DFT results

crystal	case	method	remark	base-10 logarithm of the per-site net rate in s⁻¹ at 150 °C, assuming no competing reactions	base-10 logarithm of the per-site net rate in s⁻¹ at 250 °C, assuming no competing reactions	base-10 logarithm of the per-site net rate in s⁻¹ at 350 °C, assuming no competing reactions	base-10 logarithm of the per-site net rate in s⁻¹ at 450 °C, assuming no competing reactions
Mo(110) with a (2×1) overlayer of 0.5 ML O in threefold hollow sites	reaction Hf(NMe2)4 → C8H23HfN4* + H* (by C-H scission, with the H going to the surface's O; Hf(NMe2)4 = tetrakis(dimethylamido)hafnium), at a gas pressure of 10 Pa, in a 1.12 nm² simulation cell	transition-state theory on rev-vdW-DF2//r²SCAN+rVV10	this method missed its lab check on sticking probabilities; crowded by its periodic images; other bonds change too; the adsorbed molecule has a nearly broken bond; the product can fall back, so it assumes a further step that takes 1 s; with estimated vibrations	-10.5	-8.6	-7.3	-7.9